Within r2SCAN+rVV10//rev-vdW-DF2, the reaction Ru(PhEt)(chd)* + O* → Ru(chd)* + cyclo[C(CH2CH3)CH(O)CHCHCHCH]* on Ru(10-15) precovered with 5.9 O per nm² (1.69 nm² cell, PhEt: ethylbenzene, chd: 1,3-cyclohexadiene) (remark: the same calculation in rev-vdW-DF2 missed its lab check on clean surfaces' barriers; the layer rearranges into a higher form than its reference, and a lower one may exist; the search may have missed a lower arrangement of the layer; the clean surface's value is doubtful; the barrier may be too low, as DFT didn't follow the whole path; the clean surface was searched harder than the layer; only an estimate, as no saddle converged; the clean surface's cell may differ in width) is found to have a ΔE_TS relative to the clean surface (gas-phase reference for both) of 1.84 eV.

the elementary step (CH3)3CNH2* → CH3C(CH2)(CH3)NH2* + H* on the Ir(111) surface precovered by 2.5 Me-amd nm⁻² (1.61 nm² cell, Me-amd: N,N'-dimethylacetamidinate) was studied in RPBE//rev-vdW-DF2 (remark: the clean surface's cell may differ in width), where its ΔE_TS relative to the clean surface (gas-phase reference for both) equals 1.42 eV.